First-principles data

Within r²SCAN+rVV10 and r²SCAN, Bi2SeS2 (R-3m, no. 166) is found to have an average LO phonon energy of 24 meV. Hf2La2O5Se2 (I4/mmm, no. 139) was studied in r2SCAN, where its average LO phonon energy equals 55 meV.